Simulation summary

The reaction Ru(tmm)(CO)3 → Ru(tmm)(CO)2* + CO* (Ru(tmm)(CO)3 = tricarbonyl(trimethylenemethane)ruthenium) at a full inhibitor layer of isopropanol (bound by iPrOH → C3H7O* + ½ H2; 3.4 per nm²) on pristine Cu(111) (1.48 nm² cell) was studied in r²SCAN+rVV10 (remark: the inhibitors move aside, over an unknown barrier), where its length of the reacting Ru–C bond in the transition-state structure equals 2.36 angstrom and its length of the reacting C–Cu bond in the transition-state structure equals 1.87 angstrom.